{"compound": "WMoN(110)", "space_group": "#109", "system": "7.5 Å film", "method": "r2SCAN", "density of states within about 0.2 eV of the Fermi energy [states/eV per atom]": 0.521}
{"compound": "Co4HfZrSi4(010)", "space_group": "#12", "system": "7.4 Å film", "method": "PBEsol", "avg. NN distance rNN [Å]": 2.322, "film thickness measured between the outermost atomic centers [Å]": 5.896, "smallest interatomic separation [Å]": 2.187}
{"compound": "Sr3Ir2O7", "space_group": "Ccce", "system": "neutral O vacancy (site 1 of 3), 48-atom cell, from the pure elements", "method": "PBEsol", "E_f [eV]": 3.84}
{"compound": "BSbO4(100)", "space_group": "#82", "system": "9.6 Å film", "method": "r2SCAN", "avg. NN distance rNN [Å]": 1.524, "film thickness measured between the outermost atomic centers [Å]": 8.394, "smallest interatomic separation [Å]": 1.377}